PET-OMat-S (machine-learned potential) gives intermetallic Ru2IrCo3Ni2 (Pmmm) a G_Hill of 115.5 GPa, a Hill Young's modulus EH of 293.4 GPa, a ν_VRH of 0.270, a vL (polycrystal) of 5.574 km/s, a polycrystalline transverse sound velocity of 3.128 km/s and a Debye temperature derived from elastic moduli of 451.3 K. GFN1-xTB (tight binding) gives Pb5CdSe3Te3 (P3m1) a G_Hill of 24.72 GPa, a Hill Young's modulus EH of 66.77 GPa, an elastic constant C11 of 106.9 GPa, an elastic constant C12 of 52.04 GPa, an elastic constant C13 of 64.24 GPa and an elastic constant C33 of 94.48 GPa. MACE-MPA-0 (machine-learned potential) gives PbGeSeO6 (P312) a G_Hill of 47.60 GPa, a Hill Young's modulus EH of 123.6 GPa, an elastic constant C11 of 228.3 GPa, an elastic constant C12 of 99.71 GPa, an elastic constant C13 of 51.14 GPa and an elastic constant C33 of 123.0 GPa. PET-OMat-S (machine-learned potential) predicts that lutetium carbide (Lu2C) (P-3m1) (in the Sc2C lattice) has a G_Hill of 34.16 GPa, a Hill Young's modulus EH of 93.17 GPa, an elastic constant C11 of 205.0 GPa, an elastic constant C12 of 90.43 GPa, an elastic constant C13 of 53.78 GPa and an elastic constant C33 of 220.8 GPa. r²SCAN gives ordered Cd0.25Hg0.75Te (I-42m) a G_Hill of 13.67 GPa, a Hill Young's modulus EH of 36.81 GPa, an elastic constant C11 of 50.42 GPa, an elastic constant C12 of 34.78 GPa, an elastic constant C13 of 34.82 GPa and an elastic constant C33 of 50.45 GPa. GGA-PBEsol predicts that intermetallic VAu3 (Pm-3m) (remark: doubtful) has a G_Hill of 24.12 GPa, a Hill Young's modulus EH of 68.95 GPa, a ν_VRH of 0.429, a vL (polycrystal) of 3.477 km/s, a polycrystalline transverse sound velocity of 1.225 km/s and a Debye temperature derived from elastic moduli of 162.6 K. MACE-MPA-0 (machine-learned potential) predicts that intermetallic BaMgAg2Al (I-4m2) has a G_Hill of 15.04 GPa, a Hill Young's modulus EH of 39.51 GPa, an elastic constant C11 of 53.04 GPa, an elastic constant C12 of 22.13 GPa, an elastic constant C13 of 29.93 GPa and an elastic constant C33 of 47.86 GPa. r2SCAN+D3(BJ) predicts that gamma-InSe (R3m) has a G_Hill of 15.08 GPa, a Hill Young's modulus EH of 38.07 GPa, a relative energy E_rel (reference: P63/mmc structure) of -0.36 meV per atom and a ν_VRH of 0.262. PET-MAD-S 1.6 (machine-learned potential) gives Zr2WAl2 (P4/mbm) a G_Hill of 70.70 GPa, a Hill Young's modulus EH of 178.7 GPa, an elastic constant C11 of 199.6 GPa, an elastic constant C12 of 128.2 GPa, an elastic constant C13 of 86.69 GPa and an elastic constant C33 of 157.7 GPa. r²SCAN gives CdHgSe2 (P-4m2) a G_Hill of 14.23 GPa, a Hill Young's modulus EH of 39.06 GPa, an elastic constant C11 of 75.28 GPa, an elastic constant C12 of 32.61 GPa, an elastic constant C13 of 45.81 GPa and an elastic constant C33 of 61.04 GPa. PET-MAD-S 1.6 (machine-learned potential) gives intermetallic MgPd5Cd2 (I4/mmm) a G_Hill of 38.92 GPa, a Hill Young's modulus EH of 105.4 GPa, an elastic constant C11 of 170.3 GPa, an elastic constant C12 of 72.28 GPa, an elastic constant C13 of 115.4 GPa and an elastic constant C33 of 139.7 GPa. GGA-PBEsol predicts that chalcopyrite BeCN2 (I-42d) has a G_Hill of 295.1 GPa, a Hill Young's modulus EH of 681.8 GPa, an elastic constant C11 of 642.5 GPa, an elastic constant C12 of 114.3 GPa and an elastic constant C13 of 219.9 GPa. PET-OMat-S (machine-learned potential) predicts that intermetallic PdAu2In6 (C2/m) (ordered C2/m structure) has a G_Hill of 23.05 GPa, a Hill Young's modulus EH of 61.02 GPa, a max. Γ phonon freq. (computed cell) of 153.7 cm^-1, an energy relative to the ordered Immm structure of 1.306 meV per atom, a ν_VRH of 0.324 and a vL (polycrystal) of 3.111 km/s. SevenNet-0 (machine-learned potential) gives titanium tungsten oxide (TiWO5) (C2/c) a G_Hill of 28.78 GPa, a Hill Young's modulus EH of 72.70 GPa, a ν_VRH of 0.263, a vL (polycrystal) of 4.301 km/s, a polycrystalline transverse sound velocity of 2.439 km/s and a Debye temperature derived from elastic moduli of 325.4 K. SevenNet-0+D3(BJ) (machine-learned potential) predicts that zirconium titanium nickel silicide (ZrTiNi2Si2) (R3m) (in the ZrTiPt2Si2 lattice) has a G_Hill of 33.29 GPa, a Hill Young's modulus EH of 87.22 GPa, an elastic constant C11 of 118.9 GPa, an elastic constant C12 of 47.93 GPa, an elastic constant C13 of 61.10 GPa and an elastic constant C33 of 110.6 GPa. MACE-MPA-0 (machine-learned potential) gives In6NP4As (P3m1) a G_Hill of 26.28 GPa, a Hill Young's modulus EH of 69.44 GPa, an elastic constant C11 of 102.5 GPa, an elastic constant C12 of 56.07 GPa, an elastic constant C13 of 37.75 GPa and an elastic constant C33 of 115.4 GPa.